At the r²SCAN+rVV10 level, Hf2TaS3Se3 (P3m1) (-1.2% biaxial strain in the (0001) plane) shows a calculated energy band gap of 0.00 eV. According to vdW-DF-cx, SrPbTi2O6 (I-42m) (+4.5% biaxial strain in the (001) plane, other dimensions held) has a calculated energy band gap of 1.70 eV. As measured, Pb0.5Sr0.5TiO3 (alloy) has an optical gap of 3.55 eV (film). At the DFT (PBE) level, PbBi5 (P-62m) shows a calculated energy band gap of 0.00 eV. At the HSE06@PBE level, In3AlGaAs5 (Cm) (+1% uniaxial strain along [010], other dimensions held) shows a calculated energy band gap of 0.77 eV. According to r2SCAN meta-GGA, Sc5In2N7 (I4/mmm) has a calculated energy band gap of 0.58 eV. According to optB86b-vdW, TaZrTe4 (P2/m) (on the lattice of TaPtTe4) has a calculated energy band gap of 0.00 eV. At the DFT (PBE) level, magnesium sulphide (MgS) (P63mc) shows a calculated energy band gap of 3.48 eV. According to PBE0@PBE, lithium bismuthate (LiBiO3) (R-3c) (-1% biaxial strain in the (0001) plane) has a calculated energy band gap of 2.24 eV. Experiment gives unstrained LiBiO3 (Pccn) an optical gap of 1.8 eV (diffuse reflectance).